Nb2CuZn3 (P63/mmc) by r²SCAN → volume 14.4 Å³/atom
tistarite (titanium(III) oxide), Ti-site Re, site fraction 1/16 by r²SCAN → mean density of states in a window of roughly ±0.4 eV centred on EF 0.457 states/eV per atom